Simulation summary

According to DFT (r2SCAN), Au8PbSi (P-42m) has a density of 14.83 g/cm³, an energy above competing phases of 161 meV/atom, a cohesive energy of 3.36 eV/atom and a states at Fermi level of 0.171 per eV per atom. According to DFT (r2SCAN), tetragonal LuAu3 (I4/mmm) has a magnetic moment of 0.00 μB/atom.